Computed values

* CoPdSi2 [P21], -0.5% biaxial strain in the (001) plane: MACE-MPA-0 (machine-learned potential) energy relative to the unstrained cell 0.317 meV/atom, mean in-plane stress, positive in tension -0.812 GPa
* rhodium ditelluride (RhTe₂) [Pnnm], [010] axis strained by +1%, remaining dimensions unchanged: PBE energy relative to the unstrained cell 1.173 meV/atom, uniaxial stress, positive in tension 1.483 GPa